Compound  Symmetry  Method  Result
TeSO4  C2/c  r2SCAN+rVV10  Te 5s PDOS per atom integrated over occupied states 1.4; band center ε_5s − E_VBM of occupied Te states -8.45 eV; Te 5p PDOS per atom integrated over occupied states 1.9; band center ε_5p − E_VBM of occupied Te states -4.16 eV; S 3p PDOS per atom integrated over occupied states 2.2; band center ε_3p − E_VBM of occupied S states -5.46 eV
disodium hexahydroxoplatinate  P-3  r2SCAN+rVV10 shifted to the HSE06 gap  n(0) 1.76; ε_inf 3.11; n at 589 nm 1.79; double refraction at long wavelengths 0.043; optical anisotropy Δn (589 nm) 0.045; Abbe value 35
K2SmYO4  P2/m  r2SCAN meta-GGA  hole effective mass at 3° from the a axis 1.8 m_e; hole effective mass along b 1.9 m_e; hole eff. mass (3° from ab-plane normal) 6.9 m_e
Ba2NpS6  P42/nmc  r2SCAN+rVV10 shifted to the HSE06 gap  refractive index for 589 nm light polarised normal to the c axis 2.82; RI at 589 nm (along c) 2.58